Al4Ta2C5 (#166)
functional: r2SCAN
density: 7.13 g/cm³
energy above competing phases: 44 meV/atom
cohesive energy: 6.56 eV/atom
states at Fermi level: 0.13 per eV per atom

orthorhombic GaLiS2
functional: r2SCAN
density: 2.91 g/cm³
energy above competing phases: -103 meV/atom
cohesive energy: 3.77 eV/atom
expt.: density 2.94 g/cm³ (calculated X-ray density)